DFT results

With PW6B95-D3(BJ)//ωB97X-D3(BJ), we obtain for the gas-phase protolysis TaH2(CH3O)Cp2 + CH3OH → TaH(CH3O)2Cp2 + H2 (remark: the same calculation in ωB97M-V missed its lab check on transition metals' reaction enthalpies) an enthalpy of reaction at 298 K of -52.7 kJ mol⁻¹.
With ωB97M-V/SMD//B3LYP-D4, we obtain for aqueous W-O scission with Cl⁻ as the etching species (WO<sub>2</sub>(OH)-OWO<sub>2</sub>OH cluster for WO<sub>3</sub>) (microsolvated by 3 extra waters, 1 mol/L etchant, metal binds the entering ligand first) (remark: this method missed its lab check; no saddle was found, so a constrained structure stands in for it; includes the metal's uptake of water; the metal may hold too few waters; forms with a further bridge, which can be much lower, were left out) a ΔG(isolated reactants → transition state 2) for cleavage of the W–O bond at 25 °C of -8.0 kJ mol⁻¹.